When Br_S in S in P3121 (biaxial ε∥ = +1.5% on (0001), doping level 1/24) is calculated with DFT-PBE, the total magnetic moment per cell is 1 Bohr magnetons and the largest local spin magnetic moment μ_spin is 0.234 Bohr magnetons.
We ran DFT-r2SCAN on Li substituting for Mg in dolomite-type MgCdC2O6 in R-3 (1 in 4) and found that its total magnetic moment per cell is 0.998 Bohr magnetons and its largest local spin magnetic moment μ_spin is 0.060 Bohr magnetons.
We ran DFT-PBEsol on a neutral F interstitial in rutile SnO2 in P42/mnm (24-atom cell) and found that its total magnetic moment per cell is 1 Bohr magnetons and its largest local spin magnetic moment μ_spin is 0.335 Bohr magnetons.
When Va_Cd^0 in cubic spinel CdIn2O4 (supercell of 28 atoms) is calculated with revPBE+D3(BJ), the total magnetic moment per cell is 1.995 Bohr magnetons and the largest local spin magnetic moment μ_spin is 0.425 Bohr magnetons.
We ran AM05 on Bi_Si (site 2 of 3) in N8 Si3 Sn3 in Pm (1/6 substitution) (remark: doubtful) and found that its total magnetic moment per cell is 0.428 Bohr magnetons and its largest local spin magnetic moment μ_spin is 0.073 Bohr magnetons.
When a neutral Al vacancy in InAlP2 in P3m1 (36-atom cell) is calculated with DFT-r2SCAN (remark: doubtful: the moment doesn't fit the electron count, so bands are partly filled on this k-mesh), the total magnetic moment per cell is 1.487 Bohr magnetons and the largest local spin magnetic moment μ_spin is 0.170 Bohr magnetons.
We ran DFT-PBE on Va_Al^0 in Al1 Ni2 O6 Sb1 in R3 (supercell of 40 atoms) and found that its total magnetic moment per cell is 1 Bohr magnetons and its largest local spin magnetic moment μ_spin is 1.487 Bohr magnetons.
We ran PBE+D3(BJ) on In_Mo in 2H-MoS2 (1/8 substitution) (remark: doubtful) and found that its total magnetic moment per cell is 0.162 Bohr magnetons and its largest local spin magnetic moment μ_spin is 0.030 Bohr magnetons.
We ran DFT-PBEsol on F_O (site 1 of 2) in Nb1 O8 Rb3 in I-42m (1/16 substitution) and found that its total magnetic moment per cell is 1 Bohr magnetons and its largest local spin magnetic moment μ_spin is 0.260 Bohr magnetons.
When O_N in B2 N1 P1 in P-4m2 (1/8 substitution) is calculated with DFT-PBEsol (remark: doubtful), the total magnetic moment per cell is 0.094 Bohr magnetons and the largest local spin magnetic moment μ_spin is 0.005 Bohr magnetons.
We ran MS2 on S_Cl in Cd1 Cl1 H1 O1 in P63mc (1/8 substitution) and found that its total magnetic moment per cell is 1 Bohr magnetons and its largest local spin magnetic moment μ_spin is 0.441 Bohr magnetons.
When Te_Br in Br1 Cl3 Li4 in Cmmm (1/4 substitution) is calculated with RPBE (remark: doubtful), the total magnetic moment per cell is 0.332 Bohr magnetons and the largest local spin magnetic moment μ_spin is 0.133 Bohr magnetons.
We ran DFT-PBEsol on Ge_In in Al1 In1 S3 in R3c (1/6 substitution) (remark: doubtful) and found that its total magnetic moment per cell is 0.196 Bohr magnetons and its largest local spin magnetic moment μ_spin is 0.036 Bohr magnetons.
We ran DFT (LDA) on Cd_Bi (3-fold site) in Bi1 S3 Sb1 in Cm (1/6 substitution) (remark: doubtful) and found that its total magnetic moment per cell is 0.000 Bohr magnetons and its largest local spin magnetic moment μ_spin is 0.000 Bohr magnetons.
We ran DFT (LDA) on Sn substituting for P (next to 1 Al and 3 Ga) in Ga2AlP2As in P3m1 (25% Sn) (remark: doubtful) and found that its total magnetic moment per cell is 0.306 Bohr magnetons and its largest local spin magnetic moment μ_spin is 0.104 Bohr magnetons.
We ran PBE+D3(BJ) on Ga_Sn in F4 Sn1 in I4/mmm (1/5 substitution) and found that its total magnetic moment per cell is 1 Bohr magnetons and its largest local spin magnetic moment μ_spin is 0.223 Bohr magnetons.